Calculated properties

RPBE ΔSCF on r2SCAN+rVV10 geometries gives a surface Pd atom (bonded to 9 Pd; level with the surface's top heavy atom; one of 16 alike) of pristine palladium (111) substrate a Pd 3d5/2 binding energy (referenced to the Fermi level, calibrated to one measured line) of 334.80 eV and an EB(Pd 3d5/2) − EB(substrate Pd 3d5/2) of -0.28 eV.